Within transition-state theory on r²SCAN+rVV10, the reaction MoCl5 → MoCl4* + Cl* at a full inhibitor layer of ethanol (bound by EtOH + OH* → C2H5O* + H2O; 5.9 per nm²) on amorphous HfO2 with 6.7 OH per nm² (1.19 nm² cell, gas at 10 Pa) (remark: not checked against measurements; a product has no bond to the surface, and might desorb; a surface atom is drawn up, over an unknown barrier; from a constrained structure, not a true saddle; one patch of a glass that a learned potential made; the product can fall back, so it assumes a further step that takes 1 s; with estimated vibrations) is found to have a log10 of the net rate per site in s⁻¹, ignoring competing reactions (250 °C) of -7.1, a log10 of the net rate per site in s⁻¹, ignoring competing reactions (400 °C) of -6.0 and a log10 of the net rate per site in s⁻¹, ignoring competing reactions (550 °C) of -6.7.
Within DFT-r2SCAN, O at the Σ13 (31-40)[0001] STGB in hcp Ru (1 solute atom per 0.83 nm²) (remark: not checked against measurements; the host has moments that may be an artifact) is found to have a free-surface segregation energy from an interstitial site in bulk Ru (negative if bound) (solute at its most stable site on either fracture surface) of -4.09 eV.
Within DFT-r2SCAN, an H on metal at interstitial H (charge -1) in low-density amorphous structure of InGaZnO4 at 5.53 grams per cubic centimetre (remark: such values missed their lab check, which had only other elements; a learned potential made the glass; some sites include a lasting rearrangement of the glass; most sites probably have a lower form) is found to have a size of the quadrupole coupling C_Q of ²H (mean over 31 sites) of 0.057 MHz, a size of the quadrupole coupling C_Q of ²H (lowest of 31 sites) of 0.028 MHz, a size of the quadrupole coupling C_Q of ²H (highest of 31 sites) of 0.086 MHz, a scatter (1σ) of the size of the quadrupole coupling C_Q of ²H (over 31 sites) of 0.016 MHz, a size of the quadrupole coupling C_Q of ²H (mean over the 3 sites where it's bonded to 1 Ga) of 0.082 MHz and a size of the quadrupole coupling C_Q of ²H (mean over the 3 sites where it's bonded to 1 Ga and 1 Zn) of 0.069 MHz.
Within PBE0-D3(BJ)/SMD//B3LYP-D4 with no outer waters and a literature proton hydration energy, the aqueous equilibrium [TiO(H2O)5]²⁺ + HSO4⁻ + H⁺ ⇌ [Ti(SO4)(H2O)5]²⁺ + H2O (ligand, in any protonation state: sulfate) (remark: not checked against measurements, and ωB97M-V/SMD's mean absolute error on binding constants is 8.1 log units) is found to have a log10 of the equilibrium constant at 25 °C of -11.4.
the gas-phase dissociative electron attachment e⁻ + AlCl(NH2)2 → Al(NH2)2⁻ + Cl was studied in PBE0-D3(BJ)//ωB97X-D3(BJ) (remark: not checked against measurements), where its thermochemical threshold energy at 0 K equals 4.17 eV.
The N–N complex (N_i–N_i) in 4H-SiC (4H polytype, charge +1, spin 1/2, about C1 symmetry, nucleus: N with 1 C at 1.39 Å and 2 Si at 1.67 to 1.73 Å, part of the defect, 2.14 Å from the atom with the most spin) was studied in DFT-HSE06 (remark: this charge is never the stable one), where its isotropic ¹⁴N hyperfine coupling a equals 6.53 MHz, its axial ¹⁴N hyperfine coupling b (A∥ = a + 2b) equals 9.09 MHz, its quadrupole coupling eQVzz/h of ¹⁴N equals 2.25 MHz, its field-gradient asymmetry η equals 0.63, its net spin on the atom (in its Voronoi cell) equals 0.162 electrons and its net s spin on the atom (in its PAW sphere) equals 0.004 electrons.
Within r²SCAN+rVV10, Dy-doped antipolar orthorhombic Pbca HfO2 with 12.5% Dy on the cation sites and 3.12% charge-compensating O vacancies on the O sites (fully relaxed, single Hf28Dy4O62 SQS) (remark: not checked against measurements) is found to have a shortest edge of the pseudocubic cell of 5.043 Å, a middle edge of the pseudocubic cell of 5.111 Å and a longest edge of the pseudocubic cell of 5.247 Å.
Within DFT-r2SCAN, Mg on Al's site next to a vacancy of Al in wurtzite AlN in P63mc (in the lowest form on its migration path) (remark: the pair may not be bound; a rival form or path lies close; an unsure charge correction; not checked against measurements) is found to have a relaxation volume (charge -4, Fermi level at the valence band top) of 13.1 Å³ and a relaxation volume (charge -4, Fermi level at the conduction band bottom) of -13.8 Å³.
The reaction O-MoOCl3* + H2S → O-MoOCl2(SH)* + HCl (co-reactant's ligand exchange; following O-H* + MoOCl4 → O-MoOCl3* + HCl; the grafted Mo is bonded to one O of the surface) on OH-terminated α-cristobalite SiO2(101), 4.9 single SiOH/nm² (surface cell area 1.63 nm²) was studied in ωB97M-V//r²SCAN+rVV10 with a CCSD(T) cluster correction (remark: r2SCAN+rVV10 missed its lab check on barriers), where its activation barrier (from the adsorbed state) equals 0.71 eV and its reverse barrier (from the adsorbed products) equals 0.24 eV.
Within transition-state theory on PBEsol with r²SCAN+rVV10's prefactor, a single Al adatom at a close-packed step of Mo(110) (remark: the same calculation in r2SCAN+rVV10 missed its lab check on barriers) is found to have a rate per path of hopping along the step's foot (25 °C) of 53000 s⁻¹, a rate per path of hopping along the step's foot (100 °C) of 2.1e+06 s⁻¹, a rate per path of hopping along the step's foot (250 °C) of 1.4e+08 s⁻¹ and a rate per path of hopping along the step's foot (400 °C) of 1.4e+09 s⁻¹.
an O vacancy with added F near the interface of orthorhombic Hf0.5Zr0.5O2(100) on amorphous SiO2 (within orthorhombic-phase Hf0.5Zr0.5O2 at a distance of 0.7 Å from interface 1) was studied in HISS (remark: one site in one model; one charge is only metastable; the same calculation in HSE06 missed its lab check), where its transition level above valence band of orthorhombic Hf0.5Zr0.5O2 (0/-1) equals 6.46 eV.
The O–O complex (O_i–O_i) in alpha-Al2O3 (charge +1, spin 1/2, about C1 symmetry, nucleus: Al with 6 O at 1.77 to 1.98 Å, 1.77 Å from the atom with the most spin) was studied in PBEsol on HSE06 geometries (remark: the isotropic part lacks core polarization), where its isotropic ²⁷Al hyperfine coupling a equals -16.7 MHz and its axial ²⁷Al hyperfine coupling b (A∥ = a + 2b) equals 1.07 MHz.
Si-O bond breaking by H3PO4(aq) plus H3O⁺(aq) in SiO2 modeled as a Si(OSiH3)F2-OSiH3 cluster (associative route in 1 M pre-associated etchant with 3 extra explicit solvent waters) was studied in LC-ωPBE-D3(BJ)/SMD//B3LYP-D4 (remark: this method missed its lab check), where its Gibbs energy of the reactant complex relative to the separated reactants (25 °C) equals 22.9 kJ/mol, its Gibbs energy of the first intermediate relative to the separated reactants (adduct, 25 °C) equals 51.4 kJ/mol, its Gibbs energy of the second intermediate relative to the separated reactants (adduct, 25 °C) equals 41.6 kJ/mol, its Gibbs energy of the third intermediate relative to the separated reactants (adduct, 25 °C) equals 53.5 kJ/mol, its Gibbs energy of the third transition state relative to the separated reactants (Si-O breaks, 25 °C) equals 61.5 kJ/mol and its Gibbs energy of the product complex relative to the separated reactants (25 °C) equals 35.0 kJ/mol.
Within DFT-r2SCAN, the polar Pca2₁ phase of Hf0.5Zr0.5O2 with 3.12 cat.% Mg and compensating vacancies on 1.56% of O sites (ε_biax = -1%, (111) film, one Zr16Hf15MgO63 SQS, monodomain, axes: 1 long, 3 along P (P = 0 in fluorite)) (remark: not checked against measurements) is found to have an elastic constant C44 of 86 GPa, an elastic constant C55 of 84 GPa and an elastic constant C66 of 122 GPa.
Within DFT-r2SCAN, GaAs is found to have a lattice constant a of 5.672 Å. In experiments on it, a = 5.653 Å (zincblende, 300 K).
ZrO2 (polar orthorhombic, Pca2_1) co-doped with Al on 6.25% and Ge on 3.12% of cation sites, with charge-compensating vacancies on 1.56% of the O sublattice (0 GPa, Zr29Al2GeO63 quasirandom supercell, single configuration, single domain, 1-axis on the long axis, 3-axis on the polarization vector as defined from cubic fluorite) was studied in DFT-HSE06 (remark: not checked against measurements; the polar phase is strongly distorted), where its elastic constant C44 equals 72 GPa, its elastic constant C55 equals 36 GPa and its elastic constant C66 equals 74 GPa.
SiH2(NHtBu)2 adsorbed on bare Si(100), with buckled dimers (p(2×2)) (0.42 intact molecules per nm²) was studied in ωB97M-V//r²SCAN+rVV10 (remark: the same calculation in r2SCAN+rVV10 missed its lab check; at best metastable, as a reacted form is lower in r2SCAN+rVV10), where its adsorption energy (negative if bound) equals -2.09 eV.
Within DFT-r2SCAN, an In atom (bonded to 5 O; 3.61 Å from the defect) at an O vacancy holding one H (charge +1; as H on metal; the missing O was bonded to 3 In; nearest metals In at 2.0 Å, In at 2.3 Å, In at 2.4 Å, In at 3.1 Å and In at 3.6 Å) in amorphous In-Ga-Zn-O (In:Ga:Zn = 10:1:1) (remark: such values missed their lab check, which had only other elements; a learned potential made the glass) is found to have a quadrupole coupling C_Q of ¹¹⁵In of -131 MHz and a field-gradient asymmetry η of 0.48.
Within HSE06 on r²SCAN geometries, an O atom (bonded to 1 In and 2 Ga; 3.96 Å from the defect) at interstitial H (charge -1; as a hydroxyl; nearest metals Ga at 2.3 Å, Ga at 2.5 Å, In at 2.7 Å, Ga at 2.9 Å and In at 3.1 Å) in a-InGaO (In:Ga = 1:2) (remark: such values missed their lab check; a learned potential made the glass; metals trap two of the electrons, and in HSE06 such forms are almost never as stable as charge +1) is found to have a quadrupole coupling C_Q of ¹⁷O of 5.73 MHz.
An F atom (in F4H2MoN; bonded to Mo; accepting an H bond from N; one of 3 alike) of the adsorbed product of the step N-MoF5* + NH3 → N-MoF4(NH2)* + HF (earlier: MoF6 binds at N-H and loses F as HF) on (0001) face of beta-Si3N4 bearing 6.0 NH2 and 6.0 NH species per square nanometre (adsorbate coverage of 0.67 per nm²) was studied in PBEsol ΔSCF on r²SCAN+rVV10 geometries (remark: not checked against measurements; the product may have lower forms), where its core-level F 1s binding-energy shift (relative to F bonded to Mo in gaseous MoF6) equals -5.32 eV.
An O atom (bonded to 1 H at 0.99 Å, 1 Zn at 1.94 Å and 2 In at 2.15 to 2.35 Å; bonded to the added H; 4.8 Å into the amorphous InGaZnO4 from the interface) at Mg on Ga's site with added H (charge 0; 4.3 Å into the amorphous InGaZnO4 from the interface) in a stack of model 2 of the amorphous SiO2/amorphous InGaZnO4 heterostructure was studied in r²SCAN ΔSCF on HSE06 geometries (remark: atoms' shifts narrowly missed their lab check; one small model of the interface), where its core-level O 1s binding-energy shift (relative to the same atom without the defect) equals 2.12 eV.
A Zn atom (neighbours O at 1.94, 2.00 and 2.03 Å; H at 1.61 Å; nearest metal Zn at 2.71 Å; 1.61 Å from the defect) at an O vacancy holding one H (charge +1; as H on metal; the missing O was bonded to 1 In and 3 Zn; nearest metals Zn at 1.6 Å, Zn at 2.3 Å, In at 2.3 Å, Zn at 2.9 Å and Zn at 3.6 Å) in a-InZnO (In:Zn = 1:2) was studied in HSE06 on r²SCAN geometries (remark: such values missed their lab check; a learned potential made the glass; includes a lasting rearrangement of the glass), where its quadrupole coupling C_Q of ⁶⁷Zn equals 19.8 MHz and its field-gradient asymmetry η equals 0.74.
The initial uptake of Hf(NO3)4 with no inhibitor on clean ruthenium (0001) versus OH-terminated amorphous HfO2 (6.7 OH/nm²) (precursor partial pressure 10 Pa) was studied in transition-state theory on rev-vdW-DF2//r²SCAN+rVV10 (no better than guessing on published processes) (remark: this method missed its lab check on sticking probabilities; first steps on ideal surfaces, not a film's selectivity; one patch of a glass that a learned potential made; this approach missed its lab check on selectivity; uptake on HfO2 may be too high; uptake on Ru(0001) may be too high), where its log10 of the uptake rate on Ru(0001) over that on HfO2 (150 °C) equals 0.0, its log10 of the uptake rate on Ru(0001) over that on HfO2 (250 °C) equals 0.0 and its log10 of the uptake rate on Ru(0001) over that on HfO2 (350 °C) equals 0.1.
Within PBEsol ΔSCF on HSE06 geometries, an O atom (bonded to 1 Ga at 1.86 Å, 1 Zn at 1.99 Å and 2 In at 2.32 to 2.37 Å; 3.1 Å from the defect's centre; 3.1 Å into the amorphous InGa3Zn2O8 from the interface) at C on O's site with added H (charge +3; 0.7 Å into the amorphous InGa3Zn2O8 from the interface) in a stack of amorphous HfO2 on amorphous InGa3Zn2O8 (remark: atoms' shifts narrowly missed their lab check; one small model of the interface; includes a wider rearrangement of the stack; atoms move off their sites; a lower structure may be missing) is found to have a core-level O 1s binding-energy shift (relative to the mean line inside the amorphous InGa3Zn2O8 without the defect) of 0.41 eV, an initial-state part of the O 1s shift (relative to the mean line inside the amorphous InGa3Zn2O8 without the defect) of 0.69 eV and a final-state (screening) part of the O 1s shift (relative to the mean line inside the amorphous InGa3Zn2O8 without the defect) of -0.28 eV.